TASK predicts that GeBi2Te4 [R-3m] (+2% biaxial strain in the (10-10) plane) has a hole effective mass (harmonic mean over directions) of 0.342 m0.
optPBE-vdW predicts that Ba4BiO6 [R-3c] has an electronic DOS in a window of about ±0.4 eV centered on the Fermi energy of 0.236 states/eV per atom.
PET-MAD-S 1.6 (machine-learned potential) gives C6GeSi5 [No. 115] (lattice fixed to that of SnSi5C6) a bulk modulus K of 165 GPa.
r2SCAN gives CaBeSe2 [I-42d] a density ρ of 3.872 g/cc, a mean distance to the closest neighbouring atom of 2.410 Å, an a-axis lattice constant of 6.593 Å, a cell parameter along the c axis of 8.170 Å and a ⟨dNN⟩ (Ca site, 4-fold coordination) of 2.906 Å.